Simulation summary

Task: estimate the HSE06 on r2SCAN geometries result for an O atom (bonded to 3 In; 3.33 Å from the defect) at an O vacancy holding one H (charge -1; as H on metal; the missing O was bonded to 4 In; nearest metals In at 1.8 Å, In at 2.1 Å, In at 2.5 Å, In at 2.5 Å and Ga at 3.4 Å) in amorphous InGaZnO_x (In/Ga/Zn molar ratio 4/1/1) (remark: such values missed their lab check; a learned potential made the glass; it may ionize in a larger cell; metals trap two of the electrons, and in HSE06 such forms are almost never as stable as charge +1).
Answer: quadrupole coupling C_Q of ¹⁷O 5.85 MHz